First-principles data

crystal  symmetry  theory  volume [A^3/atom]
ordered Na$_{1.5}$Li$_{0.5}$WMo$_2$Se$_4$  P$\bar{1}$  DFT (r2SCAN)  20.2